Simulation summary

DFT-r2SCAN gives As3 Ga2 In2 P1 [P3m1, #156] an average volume per atom of 25 Å3/atom.

vdW-DF-cx gives Bi1 Sb1 Sn2 Te5 [R3m, #160] an average volume per atom of 33 Å3/atom.

PET-OMat-S (machine-learned potential) predicts that Mn1 O6 Sr2 Te1 [I4/m, #87] (remark: not the ground state) has an average volume per atom of 13 Å3/atom.

DFT-HSE06 gives Ga1 In3 S3 Se1 [Pm, #6] (-2% (001) biaxial strain) an average volume per atom of 25 Å3/atom.

TM predicts that Al1 C2 Hf4 Ti1 [P-6m2, #187] has an average volume per atom of 16 Å3/atom.

DFT-PBEsol gives Ba1 Ga4 In4 Sr3 [Pm, #6] an average volume per atom of 26 Å3/atom.

HISS predicts that Cd2 Pb2 S3 Te1 [Pm, #6] (uniaxially strained by +4.5% along [010]) has an average volume per atom of 31 Å3/atom.

DFT (LDA) gives Al2 As1 Sb1 [I-42d, #122] an average volume per atom of 25 Å3/atom.

DFT-HSE06 predicts that Ag1 F8 Sc1 Sr2 [I4/mmm, #139] has an average volume per atom of 15 Å3/atom.

GFN1-xTB (tight binding) predicts that Ga2Al2As3Sb [Cmm2] (+3% uniaxial strain along [010]) has an average volume per atom of 24 Å3/atom.

DFT-r2SCAN gives Ca2 Nb1 O6 Sc1 [R-3, #148] an average volume per atom of 12 Å3/atom.

DFT-PBEsol gives Ac1 Ag1 O1 Se1 [P4/nmm, #129] (+1% (110) biaxial strain) an average volume per atom of 21 Å3/atom.

DFT-r2SCAN gives Mg1 Rh1 Zn1 Zr1 [F-43m, #216] an average volume per atom of 17 Å3/atom.

r2SCAN+rVV10 predicts that CrCdAlF6 [P312] (remark: doubtful: it relaxed to a cell whose proportions differ from the given one's by over 8%) has an average volume per atom of 15 Å3/atom.

rVV10 gives Hf3 S1 Se2 Te3 [P1, #1] an average volume per atom of 29 Å3/atom.

r2SCAN+SOC gives Ge1 Mo1 Si1 [C2/c, #15] an average volume per atom of 14 Å3/atom.